DFT results

* SnHf₂S₆, neutral hafnium vacancy in a sheet, pure-element reservoirs, 36-atom supercell: r2SCAN meta-GGA ΔE_f 7.68 eV